Calculated properties

HSE06 hybrid DFT predicts that Co₈Fe in I4/mmm (under uniaxial strain of +2% in the [110] direction, other dimensions fixed) has a magnetization M of 1.99 μ_B/atom.
r2SCAN+rVV10 gives C₆H₈Cl₂N₂Ni in P2/c a shortest Cl–neighbor distance in the first coordination shell of 2.184 angstrom and a longest Cl–neighbour distance in the first coordination sphere of 2.377 angstrom.
DFT-LDA gives Ag₃HfNaS₄ in P4̄2m (remark: doubtful: it includes the strain energy of another functional's geometry) an energy relative to the P4̄3m ordering of 171.3 meV per atom.
DFT (PBEsol) gives AgAl₆Co in R3m an electronic DOS in a window of about ±0.2 eV centered on the Fermi energy of 0.532 states/eV per atom, a spin polarization ratio near the Fermi energy of -21.07 % and a largest on-site spin moment of 0.851 μB.